Formula & Symmetry & System & Theory & Remark & Result \\
\hline
non-crystalline Ga-Zn oxide of metal composition Ga:Zn = 2:1 & - & O atom (bonded to 1 Ga and 2 Zn; 1.60 Å from the defect) at an O vacancy holding two H (charge +2; as one H on metal and a hydroxyl; the missing O was bonded to 2 Ga and 2 Zn; nearest metals Ga at 1.7 Å, Ga at 2.3 Å, Zn at 2.4 Å, Zn at 2.5 Å and Ga at 3.5 Å) & LAK on r2SCAN geometries & such values missed their lab check; a learned potential made the glass & C_Q(¹⁷O) -2.81 MHz \\
gaseous InMe2(tBu) & - & name: (tert-butyl)dimethylindium & binary-encounter-Bethe (BEB) theory on Hartree-Fock orbitals with an ωB97M-V threshold & this method missed its lab check & peak total electron-impact ionisation cross-section 21.1 Å² \\
bare rutile TiO$_{2}$(110) & - & ordered monolayer of the carboxylic acid C11H5F17O2 (R-COOH → RCOO* + H*, R = 1H,1H,2H,2H-perfluorodecyl, H* on a surface anion), packing density 2.61 molecules/nm², 1 per supercell & BEEF-vdW on rev-vdW-DF2 geometries & this kind of calculation missed its lab check; sensitive to the slab's thickness; such changes were mostly too negative & work function shift ΔΦ on coating (vacuum-level step, excluding band bending) -0.12 eV \\
Al-terminated D0₂₃-ZrAl$_{3}$(110) with adsorbed Al(N(CH$_{3}$)$_{2}$)2Br & - & - & optB88-vdW//rev-vdW-DF2 & the same calculation in rev-vdW-DF2 missed its lab check on binding energies & adsorption free energy in the harmonic approximation at 200 °C and 10 Pa -1.46 eV; adsorption free energy in the harmonic approximation at 300 °C and 10 Pa -1.14 eV; adsorption free energy in the harmonic approximation at 400 °C and 10 Pa -0.82 eV \\
ferroelectric lithium niobate & - & F interstitial defect (F$_\text{i}$) & r²SCAN & the spin is unsure; a lower state may be missing; the guest may have taken a host atom's site; this charge state isn't settled & m$_{loc}$(F), q = +2, PAW-sphere projection 0.00 μ_B \\
GaP & F-43m & Ga vacancy at the Ga core of the Lomer edge dislocation, Burgers vector 1/2⟨110⟩, line along ⟨110⟩, glide plane (001), core structure: 5/7 ring, one defect per 15.4 Å of line & HSE06 on r2SCAN geometries & the same calculation in r2SCAN missed its lab check in Si; may be much too strong, as the cell's other dislocations add to the shear; includes the potential of a charged line, which depends on the cell; the crystal between the cell's cores is strongly sheared; a neighbour fills the vacancy at the core or in the bulk & binding energy to the dislocation (positive = attractive) at a Fermi level 0.5 eV above the VBM 3.13 eV; binding energy to the dislocation (positive = attractive) at a Fermi level 1.59 eV above the VBM 0.92 eV \\
clean RuAl(110) surface & - & ordered monolayer of the thiol C11H22S (R-SH → RS* + ½ H2, R = undec-10-enyl), packing density 3.19 molecules/nm², 2 per supercell & BEEF-vdW on rev-vdW-DF2 geometries & this kind of calculation missed its lab check; r2SCAN+rVV10's magnetism here may be an artefact; such changes were mostly too negative & work function change upon coating -0.83 eV \\
gaseous NiCl2(tmeda) & - & name: dichloro(tetramethylethylenediamine)nickel & ωB97M-V//ωB97X-D3(BJ) & - & anion energy change on relaxation from the neutral geometry (with rearrangement) -0.41 eV \\